Task: estimate the DFT (PBEsol) result for randomly distributed O interstitials in tetragonal Al₃Ti (I4/mmm) (D022 structure, 3.1 per 100 lattice sites).
Answer: electronic density of states at the Fermi energy, N(EF) 0.45 states/(eV atom)

Task: estimate the PBEsol + non-self-consistent spin-orbit coupling on rescaled r2SCAN geometries result for a freestanding NW (wire axis ∥ [21̄1̄0], D = 0.85 nm) of hexagonal WC (P6̄m2) (16 atoms per repeat, as W8C8) (remark: functionals differ widely on its moments; its moments gain little, and may vanish with more k-points; run without spin, though it may be magnetic).
Answer: electronic density of states at the Fermi energy, N(EF) 0.735 states/(eV atom)

Q: What does DFT (PBEsol) give for chemical (antisite) disorder in orthorhombic HfAl (Cmcm) (long-range order parameter 0.00, where 1 is ordered and 0 random) (remark: the lattice partly rebuilt itself on relaxing; a cell changed shape, which a film might not allow)?
A: The electronic density of states at the Fermi energy, N(EF) is 0.67 states/(eV atom) and the per-atom energy increase over the pristine crystal is 0.191 eV atom⁻¹.

Task: estimate the PBEsol on rescaled r2SCAN geometries result for a freestanding NW (wire axis ∥ [111], D = 1.73 nm) of cubic Ta (Im3̄m) (37 atoms per repeat) (remark: functionals differ widely on its moments; its moments gain little, and may vanish with more k-points).
Answer: electronic density of states at the Fermi energy, N(EF) 0.941 states/(eV atom)